| crystal | system | method | remark | result |
|---|---|---|---|---|
| a free-standing (201) film of 7 cation layers cut from antipolar orthorhombic (Pbca) HfO2 | indexed on a 10.0 × 5.2 × 5.0 Å cell, bare | PBEsol on r2SCAN+rVV10 geometries | not checked against measurements | surface energy σ (mean of both faces) 1.60 J/m2; ΔE vs. bulk monoclinic (P21/c) 568.7 meV per cation; ΔE_bulk of the parent phase relative to the m-phase (P21/c) 42.3 meV per cation; magnitude of the vacuum potential step across the slab 0.01 eV |
| freestanding Hf₀.₅Zr₀.₅O₂ membrane with (101) faces and 5 cation layers, derived from the tetragonal P42/nmc polymorph | orientation referred to a 3.6 Å × 3.6 Å × 5.2 Å cell, cation planes alternately Hf and Zr, 4 surface O replaced 1:1 with NH per 45 Å² on each face | PBEsol on r2SCAN+rVV10 geometries | not checked against measurements | surface energy σ (mean of both faces, relative to the crystal and free NH3 and H2O at 0 K) 2.65 J/m2; ΔE vs. bulk m-phase (P21/c) and free NH₃ and H₂O at 0 K 853.7 meV per cation; ΔE_bulk of the parent phase relative to the m-phase (P21/c) 106.6 meV per cation; ΔE per O → NH substitution vs. the bare slab (NH₃ in, H₂O out, negative if favorable) 1.012 eV |
| a free-standing (100) film of 6 cation layers cut from polar orthorhombic (Pca21) ZrO2 | polar axis c, at +3% biaxial strain, bare | one-shot HSE06 on r2SCAN+rVV10 orbitals and geometries | not checked against measurements; it may have no barrier to the lower form; only metastable | surface energy σ (mean of both faces, relative to the equally strained crystal) 1.46 J/m2; energy relative to the unstrained bulk monoclinic (P21/c) phase 567.8 meV per cation |